When an O atom (bonded to 2 In and 2 Zn; 2.74 Å from the defect) at an O vacancy (charge 0; the missing O was bonded to 1 In and 2 Ga; nearest metals Ga at 1.6 Å, Ga at 1.8 Å, In at 2.3 Å, Zn at 2.9 Å and Zn at 3.0 Å) in am-InGaZnO4 is calculated with r²SCAN (remark: such values missed their lab check; a learned potential made the glass), the quadrupole coupling C_Q of ¹⁷O is -2.69 MHz and the field-gradient asymmetry η is 0.23.

When the H-elimination step cyclo[CH2CH2CH2CH2CH2]* → cyclo[CH2CH2CH2CH2CH]* + H* on an Mo(110) slab is calculated with rev-vdW-DF2, the C-H distance in the transition state (breaking bond) is 1.54 Å, the magnitude of the transition state's imaginary frequency (rigid slab) is 811 cm-1, the net Bader charge on the adsorbate in the transition state is -0.39 e and the zero-point correction to the forward barrier is -0.17 eV.

When a surface Zr atom (bonded to 6 O, and to N of the adsorbate; 0.9 Å below the adsorbate-free surface's top heavy atom; one of 3 alike) beside reacted Zr(NMe2)4 (split into C6H18N3Zr (on O and Zr) and C2H6N (on Zr)) on clean m-ZrO2(-111) (coverage 0.75 per nm²) is calculated with PBEsol ΔSCF on r2SCAN+rVV10 geometries (remark: its lab check passed, but had no case like this; its calibration, in a metal, may not carry over; other products may be lower; less sure for a transition metal in a compound), the core-level Zr 3d5/2 binding energy (from the vacuum level of the adsorbate-free surface, calibrated to one measured line) is 186.26 eV.

We ran PBEsol on InP (F-43m) (in tension along [211], other stresses relaxed) and found that its true tensile stress (at 1% tensile strain) is 0.88 GPa, its true tensile stress (at 2.5% tensile strain) is 2.18 GPa, its true tensile stress (at 5% tensile strain) is 4.33 GPa, its true tensile stress (at 7.5% tensile strain) is 6.36 GPa, its true tensile stress (at 10% tensile strain) is 8.24 GPa and its true tensile stress (at 12.5% tensile strain) is 9.88 GPa.